Q: What does HSE06 give for neutral antisite Y on the Sc sublattice in Y3Sc2 (R-3m) (35-atom simulation cell, Y-rich chemical potentials) (remark: doubtful: it includes the strain energy of another functional's geometry)?
A: The formation energy is 0.27 eV.

Task: estimate the PBEsol result for YPt2Si (Pnma).
Answer: average volume per atom 17.1 A^3/atom

Q: What does SG4 give for a Sn-for-Bi substitution in SrZnBiF (P4/nmm) (1-in-8 replacement)?
A: The substitution energy is -0.07 eV.

Task: estimate the HSE06 result for As substituting for S (next to 2 Al) in AcAlS3 (C2/m) (1 in 18) (remark: doubtful).
Answer: calculated widest band gap in the vicinity of the Fermi level 1.263 eV

Task: estimate the BEEF-vdW result for MgSn5 (10-10) (P-62m) (19.7 Å thick film).
Answer: workfunction 4.24 eV

Task: estimate the PBEsol+U result for an In-for-Zn substitution in MnZnTi2O6 (R3) (1-in-4 replacement) (remark: doubtful: the run may have ended in a false, metastable or unconverged electronic or spin state).
Answer: total magnetization of the cell 21 μB

Q: What does PET-OMat-S (machine-learned potential) give for Ag2ZnCl4 (I-4)?
A: The Voigt–Reuss–Hill shear modulus is 3.99 GPa, the Young's modulus (Voigt–Reuss–Hill average) is 10.64 GPa, the C11 is 16.37 GPa, the C12 is 12.43 GPa, the C13 is 7.54 GPa and the C33 is 11.82 GPa.

Q: What does rVV10 give for a neutral Al vacancy defect (5-fold site) in SrPtAl6 (P4/mmm) (32-atom cell, μi = μi(pure element)) (remark: doubtful: it includes the strain energy of another functional's geometry)?
A: The formation energy is 1.19 eV.

Q: What does LDA give for a 2D slab of GeSeTe (Pmm2) (1L) (remark: doubtful)?
A: The density of states within about 0.2 eV of the Fermi energy is 0.530 states/eV per atom.

Task: estimate the HSE06 result for Ga4AlBAs4Sb2 (Cm).
Answer: bulk elastic modulus 72 GPa

Task: estimate the HSE06 result for a (001) film of Ni3Bi2Te2 (about 12 Å thick (on the ordered crystal's own axes), with P for the outermost Bi).
Answer: workfunction 4.93 eV

Q: What does MS-B86bl give for the neutral Cu interstitial in NaO (P6_3/mmc) (32-atom simulation cell, O-rich chemical potentials) (remark: doubtful: it includes the strain energy of another functional's geometry)?
A: The formation energy is 2.71 eV.

Task: estimate the PET-OMat-S (machine-learned potential) result for MgIn2CuAl3Ge2 (Amm2).
Answer: heat of formation 0.00 eV atom⁻¹

Task: estimate the LDA result for a neutral P vacancy defect (site 1 of 2) in InGaPAs (P2) (24 atoms/cell) (remark: doubtful: the moment doesn't fit the electron count, so bands are partly filled on this k-mesh).
Answer: total magnetization of the cell 0.565 μB and largest atomic spin magnetic moment 0.071 μB

Q: What does AM05 give for a neutral Ni-on-Co antisite in MoCoNi2Si5 (I-4m2) (45-atom cell, from the pure elements) (remark: doubtful: it includes the strain energy of another functional's geometry)?
A: The formation energy is 0.33 eV.

Task: estimate the HISS result for the (11-20) surface of InAlO3 (R3c) (5.1 Å film) (remark: doubtful: it includes the strain energy of another functional's geometry).
Answer: specific surface energy 1.43 J/m2

Q: What does PBEsol give for V6CrOs5 (Immm)?
A: The heat of formation is -0.27 eV atom⁻¹.

Task: estimate the PBEsol result for a neutral B vacancy defect in Nb4InGaB2 (P-6m2) (32-atom cell, μi = μi(pure element)).
Answer: formation energy 3.22 eV

Q: What does PBEsol give for Sr2Pd2Ag (P4/mbm)?
A: The bulk elastic modulus is 55 GPa.

Task: estimate the WC result for SrMg2Rh2 (100) (P4/mbm) (11.6 Å thick film) (remark: doubtful: it includes the strain energy of another functional's geometry).
Answer: specific surface energy 1.43 J/m2

Q: What does r2SCAN+rVV10 give for the (11-20) surface of BaV2CoO8 (P-3) (7.7 Å film) (remark: doubtful: the cells may be in different spin or electronic states, so their differences needn't come from the stated change)?
A: The specific surface energy is 0.42 J/m2.

Q: What does PBEsol give for Y4CuIn (010) (P2_1/m) (10.4 Å thick film)?
A: The workfunction is 2.72 eV.

Q: What does r2SCAN give for a Ru-for-In substitution in Cu3Au-type Ni3In (1-in-8 replacement) (remark: doubtful: it includes the strain energy of another functional's geometry)?
A: The substitution energy is 0.63 eV.

Q: What does r2SCAN give for Sc2Ni2GaSi (C2/m)?
A: The density of states within about 0.4 eV of the Fermi energy is 0.652 states/eV per atom and the enthalpy of mixing ΔH_mix from the Imma end members ScNiGa and ScNiSi is 8.953 meV atom⁻¹.